Computed values

formula, symmetry, functional, remark, highest Γ-point phonon frequency [cm⁻¹]
WZrSe2Te2, P-6m2, rVV10, without LO-TO splitting, 271